When a neutral native gallium interstitial (Ga_i) in monoclinic Ga5AlAs5Sb (space group No. 6) (24-atom cell) is calculated with r2SCAN meta-GGA, the maximum host-atom displacement Δr_max is 0.162 angstrom.
We ran r2SCAN meta-GGA on a neutral hydrogen interstitial defect (H_i) in cubic CsCdCl3 (space group No. 221) (35-atom cell) and found that its maximum host-atom displacement Δr_max is 0.387 angstrom.
We ran r2SCAN meta-GGA on a neutral native cesium interstitial (Cs_i) in trigonal Cs2Y2S3Te (space group No. 156) (32-atom cell) and found that its maximum host-atom displacement Δr_max is 1.183 angstrom.
When a neutral H interstitial in LaCuGa (space group P31m) (27-atom cell) is calculated with r2SCAN meta-GGA, the maximum host-atom displacement Δr_max is 0.123 angstrom.